Computed values

formula & space group & system & method & remark & result \\
\hline
Zn2Mg2Sr & I4/mmm & (100) surface, 13.3 Å film & GGA-PBEsol & - & N(E) within ~0.2 eV of E_F 0.622 states/eV per atom \\
Ir2RhAl8 & - & (001) film, about 11 Å thick (on the ordered crystal's own axes), with Pt for the outermost Al & r²SCAN & - & N(E) within ~0.2 eV of E_F 0.488 states/eV per atom \\
Ga6Hf10C & P-31m & (10-11) surface, 8.7 Å film & r²SCAN & - & N(E) within ~0.2 eV of E_F 0.832 states/eV per atom \\
Ga2Ag3 & R-3 & (10-11) surface, 12.0 Å film & MS-PBEl & doubtful & N(E) within ~0.2 eV of E_F 0.297 states/eV per atom \\
SnPt3 & P63/mmc & (0001) surface, 6.9 Å film & r2SCAN+D3(BJ)+SOC & - & N(E) within ~0.2 eV of E_F 0.810 states/eV per atom \\
AgRh2Sr6 & P-31m & (11-20) surface, 7.4 Å film & HSE & doubtful & N(E) within ~0.2 eV of E_F 0.491 states/eV per atom \\
AlRu5Ti4 & P4/mmm & (101) surface, 6.0 Å film & vdW-DF3-opt1 & - & N(E) within ~0.2 eV of E_F 0.523 states/eV per atom \\
Co2Mo & - & (001) thin film, about 8 Å thick ({0001} on the underlying hexagonal axes), with Ru for the outermost Co & vdW-DF2 & - & N(E) within ~0.2 eV of E_F 1.071 states/eV per atom \\
CaSr4Ba & P4/mmm & (101) surface, 13.3 Å film & BEEF-vdW & - & N(E) within ~0.2 eV of E_F 1.505 states/eV per atom \\
HfGaAl & P4/nmm & (001) surface, 20.9 Å film & HSE & - & N(E) within ~0.2 eV of E_F 0.366 states/eV per atom \\
AlGa2Co3 & P4/mmm & (110) surface, 6.0 Å film & GGA-PBEsol & - & N(E) within ~0.2 eV of E_F 0.961 states/eV per atom \\
AgAuZr2 & I4/mmm & (100) surface, 10.6 Å film & mTASK & - & N(E) within ~0.2 eV of E_F 1.000 states/eV per atom \\
BiRb3 & - & (110) thin film, about 10 Å thick, with Na for the outermost Rb & DFT-LDA & - & N(E) within ~0.2 eV of E_F 0.556 states/eV per atom \\
NiCoGeSi & Pmm2 & - & GGA-PBEsol & - & N(E) within ~0.2 eV of E_F 0.425 states/eV per atom; average band velocity magnitude at E_F 3.647 10⁵ m/s; spin polarization near the Fermi level -32.46 %; largest local magnetic moment (spin contribution) 0.328 Bohr magnetons \\
NbTiC & R3m & - & optPBE-vdW & - & N(E) within ~0.2 eV of E_F 0.767 states/eV per atom; average band velocity magnitude at E_F 3.179 10⁵ m/s \\
Sn2Ag4La3Ge2 & C2/m & (110) surface, 19.4 Å film & HSEsol & - & N(E) within ~0.2 eV of E_F 0.337 states/eV per atom \\
Zn4Cu2La & I4/mmm & - & r²SCAN & - & N(E) within ~0.2 eV of E_F 0.279 states/eV per atom \\
ZnNi5Sc4 & P4/mmm & (110) surface, 8.8 Å film & GGA-PBEsol & doubtful & N(E) within ~0.2 eV of E_F 0.553 states/eV per atom \\
Nb2TaHf3C6 & C2/m & (010) surface, 14.4 Å film & BEEF-vdW & - & N(E) within ~0.2 eV of E_F 0.318 states/eV per atom \\
Ba3Ca & P-6m2 & (11-20) surface, 6.3 Å film & vdW-DF3-opt2 & doubtful: a label or description may not fit the structure that was computed & N(E) within ~0.2 eV of E_F 1.787 states/eV per atom \\
Au3Pd4 & Immm & (010) surface, 9.9 Å film & r²SCAN & - & N(E) within ~0.2 eV of E_F 1.087 states/eV per atom \\
TiCu2Te3 & P21/m & 2D sheet, 2 layers & DFT-LDA & - & N(E) within ~0.2 eV of E_F 0.247 states/eV per atom \\
YAgSn & - & (10-10) film, about 8 Å thick, with Cd for the outermost Ag & SOGGA & - & N(E) within ~0.2 eV of E_F 0.756 states/eV per atom \\
Zr4C2SbS & P-6m2 & (11-20) surface, 8.5 Å film & SG4 & - & N(E) within ~0.2 eV of E_F 0.541 states/eV per atom \\
GaCu3Au3 & P63/m & (0001) surface, 4.5 Å film & GGA-PBEsol & - & N(E) within ~0.2 eV of E_F 0.329 states/eV per atom \\
Ga2Y4O & I4/mmm & (100) surface, 11.2 Å film & r²SCAN & - & N(E) within ~0.2 eV of E_F 0.604 states/eV per atom \\
PtMg4Si2 & R-3m & - & optB88-vdW & - & N(E) within ~0.2 eV of E_F 0.366 states/eV per atom \\
Sn2ZnSr & P21/m & (010) surface, 9.0 Å film & r²SCAN & doubtful & N(E) within ~0.2 eV of E_F 0.309 states/eV per atom \\
Al3Pd & Pnma & (100) surface, 13.4 Å film & r²SCAN & doubtful & N(E) within ~0.2 eV of E_F 0.321 states/eV per atom \\
TiCoAl & Cmcm & (001) surface, 10.0 Å film & DFT-LDA & - & N(E) within ~0.2 eV of E_F 0.931 states/eV per atom \\
SnPdAu2 & I-4m2 & (100) surface, 4.1 Å film & HSE12s & doubtful & N(E) within ~0.2 eV of E_F 0.262 states/eV per atom \\
ordered RhIn0.2Al0.8 & P4/mmm & - & r²SCAN & - & N(E) within ~0.2 eV of E_F 0.267 states/eV per atom \\